DFT results

At the HSEsol level, Rb2SnBr4Cl2 (#139) shows an energy of formation of -1.43 eV per atom.
According to r2SCAN, NiTe (#160) has an energy of formation of -0.19 eV per atom. Measurements on NiTe (NiAs type, P63/mmc) find a formation enthalpy of -37.6 kJ/mol (298 K).
At the r2SCAN level, MnFeN2 (#216) shows an energy of formation of -0.30 eV per atom.
According to r2SCAN, Ba3Fe7O12(BO3) (#146) has an energy of formation of -2.18 eV per atom.
At the r2SCAN level, HfIr2Cu (Fm-3m) shows an energy of formation of -0.52 eV per atom.
According to r2SCAN, ordered Ga0.25Al0.75 (#166) has an energy of formation of 0.05 eV per atom.
According to r2SCAN, Cs2NiAs2 (Ibam) has an energy of formation of -0.37 eV per atom.
According to r2SCAN, MnGeO3 (C2/c) has an energy of formation of -1.89 eV per atom.